{"formula": "L12 Pd3Pt", "sg": "#221", "case": "with the lattice vectors of MnPd3", "xc": "PET-OMat-S (machine-learned potential)", "G_VRH [GPa]": 48.86, "VRH Young's modulus [GPa]": 135.3, "C11 [GPa]": 230.1, "C12 [GPa]": 178.1, "C44 [GPa]": 74.42, "ν_VRH": 0.385}
{"formula": "Sn5C3", "sg": "P-43m", "xc": "PET-OMat-S (machine-learned potential)", "G_VRH [GPa]": 36.01, "VRH Young's modulus [GPa]": 93.59, "C11 [GPa]": 115.8, "C12 [GPa]": 58.68, "C44 [GPa]": 42.03}
{"formula": "Nb2TaC3", "sg": "#38", "xc": "SevenNet-l3i5 (machine-learned potential)", "G_VRH [GPa]": 140.5, "VRH Young's modulus [GPa]": 364.9}
{"formula": "Mg2AsBr", "sg": "#160", "xc": "PBE+D3(BJ)", "G_VRH [GPa]": 10.41, "VRH Young's modulus [GPa]": 27.96, "C11 [GPa]": 64.28, "C12 [GPa]": 38.24, "C13 [GPa]": 14.45}
{"formula": "Ni3Co3Cu2", "sg": "#115", "xc": "PET-OMat-S (machine-learned potential)", "G_VRH [GPa]": 76.24, "VRH Young's modulus [GPa]": 201.1, "C11 [GPa]": 241.7, "C12 [GPa]": 156.0, "C13 [GPa]": 156.8, "C33 [GPa]": 241.1}
{"formula": "cubic cobalt(II) oxide", "sg": "#225", "xc": "rigid-ion Morse (force field)", "remark": "not the ground state", "G_VRH [GPa]": 94.48, "VRH Young's modulus [GPa]": 236.7, "C11 [GPa]": 264.0, "C12 [GPa]": 107.1, "C44 [GPa]": 106.9, "ν_VRH": 0.253, "experiment": "shear modulus 71.3 GPa (cubic, single crystal, 298 K, Hill average from single-crystal moduli), Young's modulus 186 GPa (cubic, polycrystal, 293 K), C11 261.7 GPa (298 K), C12 145 GPa (298 K), C44 83 GPa (rock salt, single crystal), Poisson's ratio 0.326 (rock salt, single crystal, 303 K, Hill average from single-crystal constants, ultrasonic pulse)"}
{"formula": "2H-silver", "case": "relaxed from hcp", "xc": "PET-OMAD-S (machine-learned potential)", "G_VRH [GPa]": 40.89, "VRH Young's modulus [GPa]": 109.6, "ΔE vs. FCC [meV atom⁻¹]": 6.94, "ν_VRH": 0.341, "aggregate compressional wave velocity V_P [km s⁻¹]": 3.966, "v_t (polycrystal) [km s⁻¹]": 1.949, "experiment": "Ag (Fm-3m): shear modulus 29 GPa (polycrystal, cast block, average over directions, torsion), longitudinal speed of sound 3650 m/s (298 K), transverse speed of sound 1590 m/s (from measured elastic properties); Ag (fcc, Fm-3m): Young's modulus 83 GPa, Poisson's ratio 0.37 (298 K)"}
{"formula": "Sn2Te3Se", "sg": "R-3m", "xc": "SevenNet-l3i5 (machine-learned potential)", "G_VRH [GPa]": 7.51, "VRH Young's modulus [GPa]": 20.02, "C11 [GPa]": 35.38, "C12 [GPa]": 17.67, "C13 [GPa]": 12.34, "C33 [GPa]": 27.68}
{"formula": "NbTiCAs", "sg": "#160", "xc": "PET-OMat-S (machine-learned potential)", "G_VRH [GPa]": 76.30, "VRH Young's modulus [GPa]": 200.1, "C11 [GPa]": 272.3, "C12 [GPa]": 112.3, "C13 [GPa]": 141.0, "C33 [GPa]": 254.3}
{"formula": "Cu4AgRh", "sg": "#8", "xc": "PET-OMat-S (machine-learned potential)", "G_VRH [GPa]": 38.48, "VRH Young's modulus [GPa]": 106.0, "ν_VRH": 0.378, "aggregate compressional wave velocity V_P [km s⁻¹]": 4.497, "v_t (polycrystal) [km s⁻¹]": 1.992, "Debye temperature from elastic wave velocities [K]": 282.7}
{"formula": "InSc2N3", "sg": "#139", "xc": "PET-OMAD-S (machine-learned potential)", "G_VRH [GPa]": 122.3, "VRH Young's modulus [GPa]": 302.4, "C11 [GPa]": 381.7, "C12 [GPa]": 80.84, "C13 [GPa]": 120.3, "C33 [GPa]": 312.7}
{"formula": "titanium orthosilicate", "sg": "#216", "xc": "rigid-ion Morse (force field)", "G_VRH [GPa]": 34.39, "VRH Young's modulus [GPa]": 93.32, "ν_VRH": 0.357, "aggregate compressional wave velocity V_P [km s⁻¹]": 8.934, "v_t (polycrystal) [km s⁻¹]": 4.216, "Debye temperature from elastic wave velocities [K]": 520.2}